First-principles data

When tetragonal HoAsO4 (I41/amd) (element: As, hole: whole) is calculated with r2SCAN, with a whole hole, the As K-edge E0 (first inflection, FCH) is 11891.3 eV, the full-core-hole first-peak position in As 1s XAS is 11892.5 eV, the As K-edge XANES first-peak cross section (full core hole) is 0.0561 Mb and the energy of the strongest As K-edge peak (full core hole) is 11892.5 eV.